First-principles data

Task: estimate the ωB97X-D3(BJ) result for vapor-phase Si2H6 addition to WOF4 producing W(SiH3O)(SiH3)F4.
Answer: reaction entropy at 298 K and 1 bar -136.9 J/(mol K) and zero-point contribution to the reaction enthalpy 6.9 kJ/mol

Task: estimate the ωB97X-D3(BJ) result for the gas-phase addition Mo((CH3)3CN)2Cl2 + HI → Mo((CH3)3CNH)((CH3)3CN)Cl2I.
Answer: reaction entropy at 298 K and 1 bar -155.8 J/(mol K) and zero-point contribution to the reaction enthalpy 19.9 kJ/mol

Q: What does ωB97X-D3(BJ) give for the gas-phase reaction CoCp2 + Si(OH)4 → Co(OSi(OH)3)Cp + CpH (second reactant: a molecular model of a silanol, in a model with no Si-H; surface modeled: silica) (remark: the new group bends back onto the metal, which a surface may not allow)?
A: The reaction entropy at 298 K and 1 bar is 30.3 J/(mol K) and the zero-point contribution to the reaction enthalpy is 0.3 kJ/mol.

Task: estimate the ωB97X-D3(BJ) result for the gas-phase protolysis MnCp2 + HI → MnCpI + CpH (remark: a ground state's spin is unsure).
Answer: reaction entropy at 298 K and 1 bar 14.0 J/(mol K) and zero-point contribution to the reaction enthalpy 15.1 kJ/mol

Q: What does ωB97X-D3(BJ) give for the gas-phase protolysis Cu(iPr-amd) + CH3OH → Cu(CH3O) + HiPr-amd (HiPr-amd: N,N'-diisopropylacetamidine, iPr-amd: N,N'-diisopropylacetamidinate)?
A: The reaction entropy at 298 K and 1 bar is 19.7 J/(mol K).

Q: What does ωB97X-D3(BJ) give for the gas-phase oxidative addition Ir(C2H4)Cp + CH4 → IrH(C2H4)(CH3)Cp?
A: The reaction entropy at 298 K and 1 bar is -148.3 J/(mol K) and the zero-point contribution to the reaction enthalpy is 10.1 kJ/mol.

Task: estimate the ωB97X-D3(BJ) result for the gas-phase abstraction Ru(CH3)Cp(CO)2 + O → Ru(CH2)Cp(CO)2 + OH.
Answer: reaction entropy at 298 K and 1 bar 38.8 J/(mol K) and zero-point contribution to the reaction enthalpy -15.3 kJ/mol